Compound  Space group  System  Functional  Remark  Result
AlY4Zn3  R-3m  magnesium-for-zinc substitution (site 2 of 2), 8.33% Mg-doped  HSE12  -  mean density of states in a window of roughly ±0.4 eV centred on EF 0.518 states/eV per atom
A15 tungsten  -  -  HISS  -  mean density of states in a window of roughly ±0.4 eV centred on EF 0.240 states/eV per atom
Hf2Ni4ZnAl  P-3m1  -  PET-OMat-S (machine-learned potential)  -  G_VRH 61.36 GPa; VRH Young's modulus 162.6 GPa; elastic stiffness coefficient c11 243.4 GPa; elastic stiffness coefficient c12 122.1 GPa; elastic stiffness coefficient c13 104.3 GPa; elastic stiffness coefficient c33 242.2 GPa
L21 GaHfNi2(110) surface  -  film 6.4 angstroms in thickness  DFT (r2SCAN)  -  mean density of states in a window of roughly ±0.2 eV centred on EF 0.492 states/eV per atom
AgAu6In2(100) surface  P4_2/mnm  film 4.4 angstroms in thickness  hybrid DFT (HSE06)  doubtful  workfunction 4.38 eV
MgS3Zn2  I-4m2  -  HSE06@PBE  -  calculated minimum direct band gap 3.662 eV
antifluorite magnesium silicide  -  cobalt-for-magnesium substitution, substitution level 1/16  DFT (PBEsol)  doubtful: the moment doesn't fit the electron count, so bands are partly filled on this k-mesh  total spin moment per cell 0.630 μ_B; highest spin moment of any atom 0.567 μ_B
CaPtSiGe2  I4mm  Cd substituting for Ca, 1 in 5  DFT (LDA)  doubtful: it includes the strain energy of another functional's geometry  substitution energy E_sub 3.35 eV